Calculated properties

At the transition-state theory on HSE06-D3(BJ)//r2SCAN+rVV10 level, H2O adsorbed on a full inhibitor layer of butanal (bound by butanal + H* → C4H9O*; 3.0 per nm²) on hydroxylated (-111) surface of monoclinic ZrO₂, with 4.5 bridging OH groups per nm² (1.33 nm² cell) (remark: r2SCAN+rVV10 missed its lab check on layers' densities and losses) shows an Arrhenius activation energy of molecular desorption at 250 °C of 1.11 eV, a 150 °C rate constant for desorption as the intact molecule, as log10(k/s⁻¹) of 3.6, a 250 °C rate constant for desorption as the intact molecule, as log10(k/s⁻¹) of 6.1, a 350 °C rate constant for desorption as the intact molecule, as log10(k/s⁻¹) of 7.8 and a 450 °C rate constant for desorption as the intact molecule, as log10(k/s⁻¹) of 9.0.